First-principles data

Q: What does hybrid DFT (HSE06) give for an O vacancy near the interface of monoclinic ZrO2(001) on amorphous SiO2 (1.8 Å into the monoclinic ZrO2 from interface 2, at a site bonded to 3 Zr) (remark: one site in one model; not converged with the cell's size; this method missed its lab check)?
A: The transition level above valence band of monoclinic ZrO2 (+2/+1) is 4.12 eV, the transition level below conduction band of monoclinic ZrO2 (+2/+1) is 1.09 eV, the transition level above valence band of amorphous SiO2 (+2/+1) is 4.74 eV and the transition level below conduction band of amorphous SiO2 (+2/+1) is 2.73 eV.